trigonal BaSrZn2SiSn (P3m1, No. 156)
functional: DFT-LDA
formation energy: -0.47 eV per atom

hexagonal ScN (P-6m2, No. 187)
functional: r²SCAN+rVV10
formation energy: -1.73 eV per atom
experimental value: ScN (Fm-3m): formation enthalpy = -75 kcal/mol (298 K)

rhombohedral InBPSb (R3m, No. 160)
functional: DFT (PBEsol)
formation energy: 0.24 eV per atom

rhombohedral CaCd2ZnS4 (R3m, No. 160)
functional: PET-MAD-S 1.6 (machine-learned potential)
formation energy: -1.16 eV per atom

orthorhombic MgIr3 (Imm2, No. 44)
functional: vdW-DF-cx
formation energy: -0.23 eV per atom

cubic CsRbMg2Cl6 (Fm-3m, No. 225)
functional: PET-OMAD-S (machine-learned potential)
formation energy: -1.99 eV per atom

cubic Ni3PdIn4 (Im-3m, No. 229)
functional: r²SCAN-L
formation energy: -0.19 eV per atom

rhombohedral CaMgTe2 (R-3m, No. 166)
functional: PET-OMAD-S (machine-learned potential)
formation energy: -1.24 eV per atom

monoclinic Pd2AuIn4 (C2/m, No. 12)
functional: mBEEF
remark: doubtful: it includes the strain energy of another functional's geometry
formation energy: -0.46 eV per atom

orthorhombic WRh2 (Cmcm, No. 63)
functional: r²SCAN+rVV10
formation energy: -0.25 eV per atom

orthorhombic Ag3Al5 (Cmm2, No. 35)
functional: r2SCAN meta-GGA
formation energy: 0.01 eV per atom

tetragonal YIrInGa4 (P4/mmm, No. 123)
functional: r2SCAN meta-GGA
formation energy: -0.59 eV per atom